TPSS gives rhombohedral CuCo [R-3m] a largest local spin magnetic moment μ_spin of 1.610 Bohr magnetons.